Computed values

Ba7LaZn4W4O24 in P-43m | r2SCAN | density 7.75 g/cm³ | energy above competing phases 34 meV/atom | cohesive energy 5.81 eV/atom | states at Fermi level 0.24 per eV per atom
Si8BC6N in Pmn21 | r2SCAN | formation energy -0.31 eV per atom
CrMoO4 in P-421m | r2SCAN+U | magnetic moment 0.67 μB per atom
Os12P24H in Pm, no spin | r2SCAN | formation energy -0.55 eV per atom
ScHf2Ti6N11 in C2/m | r2SCAN | formation energy -1.84 eV per atom
Sc15Zr21B4C36 in P4/mmm | r2SCAN | magnetic moment 0.00 μB per atom
SrY2HfSe6 in C2/m | r2SCAN+rVV10 | density 5.40 g/cm³ | energy above competing phases 64 meV/atom | cohesive energy 5.35 eV/atom
LiCu3S2 in Pn-3m, (211) surface | r2SCAN | surface energy 0.35 J/m²